formula	space group	method	heat of formation [eV per atom]	lab value
GeSe	P2_13	DFT (r2SCAN)	-0.2	GeSe (Pnma): formation enthalpy -50.3 kJ/mol, or -0.26066 eV/atom (298.15 K)